Simulation summary

| Formula | Symmetry | Method | Hyperbolic bandwidth [eV] | Average interband ε₂ between 800 and 2500 nm |
|---|---|---|---|---|
| ZrTa5Nb6 | Immm | r²SCAN | 0.00 | 21 |